DFT results

ordered GeS0.5Se0.5, two-dimensional structure, -1% biaxial strain in its plane | HSE06@PBE | EA: 3.04 eV
CrI3 (chromium iodide), two-dimensional structure | HSE06 | EA: 4.44 eV